DFT results

1. InGaZnO4 (R3m) with W on 4% of the Ga sites (4.9×10²⁰ cm⁻³), crystal with Ga and Zn in separate layers, periodic array of neutral dopants, at the undoped r2SCAN lattice, site symmetry 3m, no spin-orbit coupling: r²SCAN (remark: not checked against measurements; another form is close in energy, and other methods may prefer it) Fermi level relative to the conduction band minimum of the undoped host at the same electron concentration with a jellium background 0.789 eV
2. β-Ga2O3 (C2/m) with substitutional Re_Ga at a concentration of 1.6×10²¹ cm⁻³ (4.17% of Ga sites), neutral impurity under periodic boundary conditions, site surrounded by 6 O, site-symmetry group m (Cs), cell held at the undoped r2SCAN lattice, without spin-orbit coupling: TASK on r2SCAN geometries (remark: not checked against measurements; dopant states pin the Fermi level, so the carrier count is an estimate) EF relative to the CB edge 0.159 eV
3. crystalline BP (F-43m) containing 3.12 Si_B impurities per hundred B sites (1.3×10²¹ cm⁻³), periodically repeated neutral dopants, lattice constants fixed at the undoped r2SCAN values, no SOC: LAK on r2SCAN geometries (remark: not checked against measurements) Fermi energy measured from the bottom of the conduction band for rigid filling of the undoped host bands with as many electrons 0.296 eV, DOS at the Fermi level in the rigid-band approximation (undoped host, same electron density) 6.9e+21 per eV per cm³
4. crystalline AlP (F-43m) containing 6.25 Si_Al impurities per hundred Al sites (1.5×10²¹ cm⁻³), periodically repeated neutral dopants, lattice constants fixed at the undoped r2SCAN values, no SOC: HSE06 on r2SCAN geometries (remark: not checked against measurements) EF relative to the CB edge 0.497 eV
5. MgZnO2:Ce (space group Pmc2₁) with Ce substituting 12.5% of Mg, [Ce_Mg] = 2.6×10²¹ cm⁻³, ordered-alloy model without spin-orbit coupling, periodic arrangement of neutral dopant atoms, undoped bulk r2SCAN cell dimensions: HSE06 on r2SCAN geometries (remark: not checked against measurements) Fermi energy measured from the bottom of the conduction band for rigid filling of the undoped host bands with as many electrons 1.589 eV, DOS at the Fermi level in the rigid-band approximation (undoped host, same electron density) 3.3e+21 per eV per cm³
6. S-doped AlP (F-43m, 3.8×10²⁰ cm⁻³, 1.56% of P sites substituted), periodically repeated neutral dopants, lattice constants fixed at the undoped r2SCAN values, no SOC: r²SCAN (remark: not checked against measurements) Fermi level relative to the conduction band minimum of the undoped host at the same electron concentration with a jellium background 0.234 eV
7. InGaZnO4 (space group R3m) doped with 1.4×10²¹ cm⁻³ V on 11.1% of the Zn sites, Ga/Zn layer-ordered crystal, periodic neutral dopants, pristine r2SCAN cell, no SOC: LAK on r2SCAN geometries (remark: not checked against measurements) Fermi level relative to the conduction band minimum of the undoped host at the same electron concentration with a jellium background 1.312 eV
8. InP (F-43m) with Zr on 3.12% of the In sites (6.1×10²⁰ cm⁻³), periodic array of neutral dopants, at the undoped r2SCAN+rVV10 lattice, site symmetry -42m, no spin-orbit coupling: r²SCAN (remark: not checked against measurements; another form is close in energy, and other methods may prefer it; the band is ill-defined at some k-points; dopant states pin the Fermi level, so the carrier count is an estimate) EF relative to the CB edge 0.186 eV
9. Ti_Zn-doped Zn2SnO4 (P4122) at 6.25% site fraction, 1.5×10²¹ Ti/cm³, periodic neutral impurity centers of point group 2, first coordination shell of 6 O, pristine r2SCAN lattice vectors, non-SOC calculation: LAK on r2SCAN geometries (remark: not checked against measurements; the Fermi level is uncertain) EF relative to the CB edge 1.327 eV
10. Se-doped InSb (F-43m, 2.3×10²⁰ cm⁻³, 1.56% of Sb sites substituted), periodically repeated neutral impurity, at the pure host's r2SCAN+rVV10 lattice constants, SOC not included: r²SCAN (remark: not checked against measurements; the band is ill-defined at some k-points; the Fermi level is uncertain; the sampled k-points may miss some valleys) EF relative to the CB edge 0.895 eV
11. crystalline AlAs (F-43m) containing 6.25 Se_As impurities per hundred As sites (1.4×10²¹ cm⁻³), periodically repeated neutral dopants, lattice constants fixed at the undoped r2SCAN values, no SOC: r²SCAN (remark: not checked against measurements) Fermi level relative to the conduction band minimum of the undoped host at the same electron concentration with a jellium background 0.490 eV
12. InGaZnO4 (R3m) doped with zirconium to 4.9×10²⁰ atoms/cm³ (4% of the zinc sites), Ga/Zn layer-ordered crystal, periodic neutral dopants, pristine r2SCAN cell, no SOC: r²SCAN (remark: not checked against measurements) Fermi energy measured from the bottom of the conduction band for rigid filling of the undoped host bands with as many electrons 1.135 eV, DOS at the Fermi level in the rigid-band approximation (undoped host, same electron density) 1.7e+21 per eV per cm³
13. P-4m2 phase of Si3Ge with antimony substituted for 1.04% of its silicon atoms (3.8×10²⁰ dopants per cm³), chemically ordered alloy, neutral supercell dopants, site coordinated by 2 Si + 2 Ge, host r2SCAN lattice constants, mm2 site symmetry, SOC neglected: r²SCAN (remark: not checked against measurements; another form is close in energy, and other methods may prefer it) Fermi energy measured from the bottom of the conduction band for rigid filling of the undoped host bands with as many electrons 0.299 eV, DOS at the Fermi level in the rigid-band approximation (undoped host, same electron density) 3.1e+21 per eV per cm³
14. In2O3 (Ia-3) with Cl on 1.04% of the O sites (4.8×10²⁰ cm⁻³), periodic array of neutral dopants, at the undoped r2SCAN lattice, no spin-orbit coupling: TASK on r2SCAN geometries (remark: not checked against measurements) Fermi level relative to the conduction band minimum of the undoped host at the same electron concentration with a jellium background 0.761 eV
15. crystalline GaSb (F-43m) containing 6.25 Si_Ga impurities per hundred Ga sites (1.1×10²¹ cm⁻³), periodically repeated neutral impurity, at the pure host's r2SCAN+rVV10 lattice constants, SOC not included: TASK on r2SCAN geometries (remark: not checked against measurements; the sampled k-points may miss some valleys) EF relative to the CB edge 0.701 eV
16. heavily As-doped ZnO (P6₃mc) at a doping level of 5.9×10²⁰ cm⁻³ (1.39% of Zn replaced), periodic array of neutral dopants, undoped r2SCAN lattice, site symmetry m, no SOC: LAK on r2SCAN geometries (remark: not checked against measurements; another form is close in energy, and other methods may prefer it) Fermi energy measured from the bottom of the conduction band for rigid filling of the undoped host bands with as many electrons 0.835 eV, DOS at the Fermi level in the rigid-band approximation (undoped host, same electron density) 1.4e+21 per eV per cm³
17. crystalline GaSb (F-43m) containing 6.25 Ge_Ga impurities per hundred Ga sites (1.1×10²¹ cm⁻³), periodically repeated neutral impurity, at the pure host's r2SCAN+rVV10 lattice constants, SOC not included: HSE06 on r2SCAN geometries (remark: not checked against measurements; the sampled k-points may miss some valleys) Fermi level relative to the conduction band minimum of the undoped host at the same electron concentration with a jellium background 0.612 eV
18. InGaZnO4 (R3m) with As on 11.1% of the Zn sites (1.4×10²¹ cm⁻³), crystal with Ga and Zn in separate layers, periodic array of neutral dopants, at the undoped r2SCAN lattice, site symmetry 1, no spin-orbit coupling: LAK on r2SCAN geometries (remark: not checked against measurements; another form is close in energy, and other methods may prefer it) EF relative to the CB edge 1.075 eV
19. GaSb (F-43m) with Sn on 3.12% of the Ga sites (5.5×10²⁰ cm⁻³), periodic array of neutral dopants, at the undoped r2SCAN+rVV10 lattice, no spin-orbit coupling: TASK on r2SCAN geometries (remark: not checked against measurements; the sampled k-points may miss some valleys) EF relative to the CB edge 0.497 eV
20. Pmc2₁ MgZnO2 with an H-for-O substitution level of 1.56% (6.6×10²⁰ cm⁻³), ordered alloy, periodic array of neutral dopants, site beside 2 Mg and 2 Zn, at the undoped r2SCAN lattice, site symmetry m, no spin-orbit coupling: TASK on r2SCAN geometries (remark: not checked against measurements; another form is close in energy, and other methods may prefer it) Fermi energy measured from the bottom of the conduction band for rigid filling of the undoped host bands with as many electrons 0.687 eV, DOS at the Fermi level in the rigid-band approximation (undoped host, same electron density) 1.6e+21 per eV per cm³
21. Ce_Zn-doped Zn2SnO4 (P4122) at 12.5% site fraction, 3.1×10²¹ Ce/cm³, r2SCAN cell dimensions of the dopant-free crystal, periodic neutral dopants on 4-coordinate sites with O ligands, spin-orbit effects excluded: TASK on r2SCAN geometries (remark: not checked against measurements) Fermi energy measured from the bottom of the conduction band for rigid filling of the undoped host bands with as many electrons 1.801 eV, DOS at the Fermi level in the rigid-band approximation (undoped host, same electron density) 3.8e+21 per eV per cm³
22. MgZnO2:Cl (space group Pmc2₁) with Cl substituting 6.25% of O, [Cl_O] = 2.6×10²¹ cm⁻³, ordered alloy, periodic array of neutral dopants, site beside 2 Mg and 2 Zn, at the undoped r2SCAN lattice, site symmetry m, no spin-orbit coupling: r²SCAN (remark: not checked against measurements; another form is close in energy, and other methods may prefer it) Fermi level relative to the conduction band minimum of the undoped host at the same electron concentration with a jellium background 1.576 eV
23. 3C-SiC (F-43m) with S on 1.56% of the Si sites (7.6×10²⁰ cm⁻³), periodic array of neutral dopants, at the undoped r2SCAN lattice, site symmetry -43m, no spin-orbit coupling: HSE06 on r2SCAN geometries (remark: not checked against measurements; another form is close in energy, and other methods may prefer it) Fermi level relative to the conduction band minimum of the undoped host at the same electron concentration with a jellium background 0.668 eV
24. wz-CdSe (P6_3mc) with 1.39% I substitution on the Se sublattice, 2.4×10²⁰ cm⁻³, periodically repeated neutral impurity, at the pure host's r2SCAN+rVV10 lattice constants, SOC not included: r²SCAN (remark: not checked against measurements) EF relative to the CB edge 0.808 eV